[DFT-r2SCAN] orthorhombic ZnSnN₂ (Pna2₁): mean atomic volume = 13.5 Å3/atom
[DFT-HSE06] Cu₃In₂GaO₆ (C2/m), temperature: 300, grain: 50: phonon thermal conductivity along c at 300 K from Boltzmann transport calculations with the HSE06 hybrid functional = 33.73 W m⁻¹ K⁻¹, fraction of bulk lattice thermal conductivity retained at a grain size of 50 nm at 300 K (HSE06) = 30 %